Ta at the Σ9 (114)[1-10] symmetric tilt grain boundary in fcc Ir, substituting for Ir, 3.19 solute atoms per nm² by PBEsol + Landauer transport (remark: the same calculation in r2SCAN missed its lab check on pure metals' clean boundaries; a lower structure may exist; may not be converged) => specific resistance added to the clean boundary's 0.162 fΩ m², specific resistance 0.705 fΩ m², mean electron reflection probability 59.3 %, Landauer conductance per area 0.8409 ×10¹⁵ S/m²